Simulation summary

Task: estimate the GGA-PBEsol result for BaMg2P2 in P-3m1 (+1.5% biaxial strain parallel to (0001)).
Answer: average electron effective mass 0.38 m₀